- IrO2(110)/TaB2(10-12): r²SCAN+rVV10 work of separation 4.71 J/m², shortest distance across 2.05 Å, contact potential 1.86 eV